Simulation summary

Task: estimate the PET-OMat-S (machine-learned potential) result for Cu2GeSe3 in P31m.
Answer: G$_{H}$ 14.27 GPa, aggregate Young's modulus Y (VRH) 39.59 GPa, C$_{11}$ 78.68 GPa, C$_{12}$ 58.37 GPa, C$_{13}$ 37.54 GPa and C$_{33}$ 100.8 GPa

Q: What does PBEsol give for Br$_{4}$CaTl$_{2}$ in #12?
A: The enthalpy of formation is -1.45 eV per atom.

Task: estimate the PBEsol result for LiScSnPbO6 in R3.
Answer: electron effective mass m* 0.45 mₑ

Task: estimate the r²SCAN result for CuIrPt$_{4}$ in #97.
Answer: density 18.81 g/cm^3, ⟨d$_{NN}$⟩ 2.563 Å, a-axis length 6.116 Å, c-axis length 4.889 Å and average distance from the Pt site to its 15 nearest neighbors 2.967 Å

Task: estimate the LDA result for HfRuSn in #216.
Answer: volume 20.2 Å3/atom

Task: estimate the LDA result for K4GaBr5 in I4 (+1% biaxial strain in the (001) plane).
Answer: calculated electronic band gap 3.06 eV

Q: What does r²SCAN give for MgZn3Se4 in R3m?
A: The lowest ω$_{opt}$(Γ) (< 0 if imaginary) is 40.47 cm⁻¹.

Task: estimate the r²SCAN result for AlAs$_{3}$Ga$_{3}$N in #160.
Answer: enthalpy of formation -0.34 eV per atom

Q: What does HSE06 give for Ga$_{2}$InP$_{3}$ in #156 (biaxially strained by -1.6% in the (0001) plane)?
A: The calculated electronic band gap is 1.95 eV.

Q: What does PET-OMAD-S (machine-learned potential) give for In$_{2}$La$_{3}$ in #71 (biaxially strained by -1.2% in the (010) plane)?
A: The strain energy E$_{s}$ is 1.920 meV atom⁻¹ and the mean in-plane stress σ$_{∥}$ (positive = tensile) is -0.863 GPa.

Q: What does PET-MAD-S 1.6 (machine-learned potential) give for ScGaF6 in Fm-3m (remark: without LO-TO splitting)?
A: The highest-frequency Γ mode without LO–TO splitting is 672 cm⁻¹.

Task: estimate the r²SCAN result for TiRu4Al3 in P4/mmm.
Answer: electrical resistivity at 300 K 12.7 μΩ-cm

Task: estimate the HSE06 result for AlLiPtTi in #216.
Answer: electron effective mass m* 0.76 mₑ

Q: What does PBEsol+DMFT give for Heusler FeCo2Ge in Fm-3m (+1.6% uniaxial strain along [111], other dimensions held)?
A: The maximum PM-phase persistent d-shell moment is 2.589 Bohr magnetons and the largest instantaneous d-shell magnetic moment is 2.773 Bohr magnetons.

Q: What does PET-OMat-S (machine-learned potential) give for MoVIr2 in P4/mmm (remark: without LO-TO splitting)?
A: The highest-frequency Γ mode without LO–TO splitting is 277 cm⁻¹.

Task: estimate the PBEsol result for Hf$_{6}$S$_{5}$Se in #189.
Answer: density of electronic states g(E) within roughly 0.4 eV on either side of the Fermi level 0.304 states/eV per atom, G$_{H}$ 99.42 GPa, aggregate Young's modulus Y (VRH) 246.6 GPa, maximum zone-centre phonon frequency ω$_{max}$ of the modelled cell 338.3 cm⁻¹, ΔH$_{mix}$ relative to HfSe (P63/mmc) and HfS (P63/mmc) 10.04 meV atom⁻¹ and Poisson's ratio (Voigt–Reuss–Hill average) 0.240

Q: What does r²SCAN give for Fe5CoAl3Si3 in Imm2?
A: The enthalpy of formation is -0.32 eV per atom.

Task: estimate the r²SCAN result for hexagonal Be$_{3}$N$_{2}$.
Answer: lowest ω$_{opt}$(Γ) (< 0 if imaginary) 246.9 cm⁻¹ and κ$_{L}$ along the c axis at 300 K 26.67 W/m-K

Task: estimate the r²SCAN result for Al$_{2}$InN$_{2}$P in #156.
Answer: lowest ω$_{opt}$(Γ) (< 0 if imaginary) 88.33 cm⁻¹

Q: What does mBEEF give for LaNaS$_{2}$ in #166?
A: The volume is 25.3 Å3/atom.

Q: What does PBEsol give for BeMgZn2S4 in P-42m?
A: The static relative permittivity is 8.2.

Task: estimate the PBEsol+DMFT result for PbCu2O3 in P2/m.
Answer: maximum PM-phase persistent d-shell moment 0.785 Bohr magnetons and largest instantaneous d-shell magnetic moment 0.920 Bohr magnetons

Q: What does r²SCAN give for AuNb$_{3}$ in #123?
A: The a-axis length is 3.377 Å, the c-axis length is 6.240 Å, the density is 11.10 g/cm^3 and the ⟨d$_{NN}$⟩ is 2.832 Å.

Q: What does HISS give for LaPdPt$_{4}$ in #216?
A: The volume is 18.0 Å3/atom.

Task: estimate the LDA result for K3BiSe4 in Cmmm.
Answer: enthalpy of formation -0.77 eV per atom

Task: estimate the PBEsol result for TiMo5 in Cmmm (on the lattice of VMo5).
Answer: lowest ω$_{opt}$(Γ) (< 0 if imaginary) 198.4 cm⁻¹

Q: What does LDA give for As$_{2}$In$_{5}$N$_{3}$ in #160 (remark: doubtful: it includes the strain energy of another functional's geometry)?
A: The enthalpy of formation is 0.01 eV per atom.

Task: estimate the r²SCAN result for NaRb$_{5}$S$_{2}$Te in #123 (remark: doubtful).
Answer: m$_{h}$* (harmonic average over directions) 2.411 mₑ

Q: What does HSE06 give for Nb4Pt in C2/m?
A: The lowest ω$_{opt}$(Γ) (< 0 if imaginary) is 80.22 cm⁻¹.

Q: What does PBEsol give for As$_{2}$Mg in #98?
A: The electron effective mass m* is 0.12 mₑ.

Task: estimate the PBEsol result for AgAlCuPt in #216 (remark: without LO-TO splitting).
Answer: highest-frequency Γ mode without LO–TO splitting 236 cm⁻¹

Q: What does r2SCAN+D3(BJ)-ATM give for Al$_{2}$Cu$_{2}$SeTe$_{3}$ in #5?
A: The calculated electronic band gap is 1.46 eV.